Q: What does DFT (r2SCAN) give for an O vacancy with added N near the interface of amorphous SiO2 on amorphous InGaZnO4 (0.8 Å into the amorphous InGaZnO4 from interface 1) (remark: one site in one model; the glass itself may hold the carrier; includes a wider rearrangement of the stack; an unsure charge correction; the same calculation in HSE06 missed its lab check)?
A: The thermodynamic transition level ε(+5/0) relative to the valence band maximum of amorphous InGaZnO4 is 1.30 eV and the thermodynamic transition level ε(+5/-1) relative to the valence band maximum of amorphous InGaZnO4 is 1.31 eV.

Task: estimate the RPBE-D3//r2SCAN+rVV10 result for Mo(CO)6 adsorbed on chlorinated rutile TiO2(110) with 2.6 terminal and 2.6 bridging Cl per nm² (molecular adsorption, coverage 0.87 nm⁻²) (remark: not checked against measurements; depends on the slab's thickness).
Answer: energy of adsorption, negative when adsorption is favorable -0.64 eV

Task: estimate the PBEsol on HSE06 geometries result for the Cr(Ga) defect in 3C-GaP (charge 0, spin 3/2, about C3v symmetry, nucleus: P with 4 Ga at 2.35 to 2.36 Å, 5.9 Å from the atom with the most spin, mean of 3 alike).
Answer: Voronoi spin population of the atom 0.006 electrons

Task: estimate the ωB97X-D3(BJ) result for the entrance complex for the ZrF3 + GeH3F abstraction channel of the gas-phase ZrF4 + GeH3 reaction (doublet spin state).
Answer: entropy relative to the separated reactants at 298 K and 1 bar -117.1 J/(mol K), d(Zr–Ge) of the additional bond between the reactants 3.22 angstrom, Zr-Ge Mayer bond order (extra bond between the reactants) 0.20, net charge of the first reactant fragment from Hirshfeld population analysis -0.16 e and spin density summed over the first reactant's atoms 0.22

Q: What does r2SCAN+rVV10 with HSE06 band edges give for the P(S) defect in triclinic Ge4Se3S (space group P-1, triclinic) (chemically ordered alloy, growth conditions giving the lowest formation energy, Δμ(P) = -0.09 eV, Δμ(S) = -0.6 eV with respect to elemental P and S) (remark: not checked against measurements)?
A: The E_f(q = +1, EF = E_VBM) is 1.26 eV, the E_f(q = -1, EF = E_VBM) is 1.12 eV and the formation energy with the Fermi level at midgap is 0.39 eV.

Q: What does r2SCAN on r2SCAN+rVV10 geometries give for a C atom (in C11H10Co2O5; bonded to O and Co; one of 5 alike) of the adsorbed product of the step CCTBA → CO* + C11H10Co2O5* (CCTBA dissociates at its Co-C bond) on bare, unpassivated (0001) surface of the α polymorph of Al2O3 (adsorption density 0.73 nm⁻²) (remark: the product may have lower forms)?
A: The Bader effective charge of carbon in the ground state is 0.89 e and the max–min spread in initial-state C 1s chemical shifts among like atoms is 0.28 eV.

Task: estimate the HISS result for the Zn(Cu) defect in cubic Cu2O (space group Pn-3m, cubic) (spin-polarized, total moment 0 μB at charge state +1 and 1 μB at charge state 0).
Answer: offset ΔQ of the potential energy curve minima for charge states +1 and 0 5.65 amu^½ Å and peak atomic displacement for the +1/0 charge-state pair 0.51 angstrom

Task: estimate the r2SCAN+rVV10 result for the etch step (*CH2)2(*O)SiF + CH3F(g) → (*CH2)2SiF2 + *OCH3 (CH3F breaking the Si-O back bond; CH2 in place of two of the site's O neighbours) on α-cristobalite SiO2(101) slab terminated by 4.9 single Si–OH groups per nm² of surface (simulation cell of 1.63 nm²).
Answer: equilibrium length of the product's new Si-F bond 1.60 angstrom and equilibrium length of the product's new O-C bond 1.43 angstrom

Q: What does hybrid DFT (HSE06) give for the Ar(i) defect in c-BN (remark: the carriers may be the host's own; a lower state may be missing; not converged with the cell's size; this method missed its lab check on levels)?
A: The E_ZPL (hole capture, initial charge 0) is 3.07 eV, the relaxation energy for hole capture in charge state 0 is 0.87 eV, the mean phonon energy ħω for hole capture at q = 0 is 113 meV, the HR factor S, lower limit (h⁺ capture, charge state 0) is 7.8, the classical hole capture barrier (q = 0) is 1.38 eV and the photoluminescence peak energy for radiative recombination of a valence-band hole with the defect in charge state 0 is 2.20 eV.

Task: estimate the rev-vdW-DF2 result for the decomposition of surface-bound NH3 to surface-bound NH2 and H on Rh(211) with 5.6 coadsorbed Cl atoms per nm² (in-plane cell area 1.07 nm²) (remark: this method missed its lab check on clean surfaces' barriers; the barrier may be too high, as the path starts above the reactants' lowest state; the layer rearranges into a higher form than its reference, and a lower one may exist).
Answer: activation energy from the adsorbed reactant 1.66 eV, activation barrier for the back reaction starting from separately adsorbed products 1.03 eV and ΔΔE_TS (covered − clean, each vs. gas phase) 0.58 eV

Task: estimate the ωB97M-V//r2SCAN+rVV10 result for the reaction SiH4(g) + H* → SiH3* + H2(g) (exchange with a surface group; the molecule's Si atom gives one of its own H atoms to the leaving group, and takes the surface's) at a surface Si atom on H-covered 4H-SiC(0001) (A = 0.98 nm² per surface cell) (remark: not checked against measurements; the path's product lies well above the lowest).
Answer: reaction energy after desorption of the gaseous product, relative to the separated reactants 1.85 eV, energy of the adsorbed products relative to the separated reactants, before desorption 1.80 eV and E_des of the gaseous product 0.05 eV

Task: estimate the r2SCAN+rVV10 result for a top Cu atom (originally bonded to 3 Cl) carrying 1 PEt3 on CuCl(110) facet (surface area of 1.60 nm² per cell) (remark: the whole slab distorted, so it may not be the real surface).
Answer: Bader charge of the Cu atom 0.48 e, total Bader charge of the ligands 0.27 e, distance the Cu atom is displaced outwards 0.83 angstrom, shortest surface bond of the Cu atom 2.33 angstrom and number of bonds anchoring the copper atom to the surface that remain 3